## orthorhombic In2 N1 P1 (space group Pmc21, No. 26)
r2SCAN results
atomic volume: 20.2 A^3/atom